Simulation summary

1. Li2HgSiSe4 (space group I-4): r2SCAN+rVV10 ΔH_f -0.8 eV per atom
2. Ga₆GeAs₄Se₅ (space group Imm2), wavelength: 580, thickness: 500, diameter: 5, bias: 0, gap: HSE06, bands: semilocal: AMSET (on r2SCAN's bands) electron drift mobility in the photodiode 588.1 cm²/Vs, hole mobility in the photodiode 69.5 cm²/Vs